Simulation summary

| formula | system | theory | remark | result |
|---|---|---|---|---|
| adsorbed HCOOH → adsorbed COOH + adsorbed H on Rh(111) bearing 2.5 Me-amd ligands per nm² | 1.57 nm² cell, Me-amd: N,N'-dimethylacetamidinate | optB88-vdW//rev-vdW-DF2 | the same calculation in rev-vdW-DF2 missed its lab check on clean surfaces' barriers; the barrier may be too high, as the path starts above the reactants' lowest state; the clean surface's value is doubtful; the clean surface's cell may differ in width | coverage-induced shift of the transition-state energy from its clean-surface value, both relative to the gas phase -0.24 eV |
| zircon-type ZrSiO4 | F(O)-P(Si) pair, charge -1, spin 1/2, about C1 symmetry, nucleus: Zr with 7 O at 2.14 to 2.33 Å and 1 F at 2.18 Å, with the most spin | hybrid DFT (HSE06) | not checked against measurements; this charge is never the stable one | e²qQ/h (⁹¹Zr) -26.4 MHz; quadrupolar asymmetry parameter η_Q 0.43 |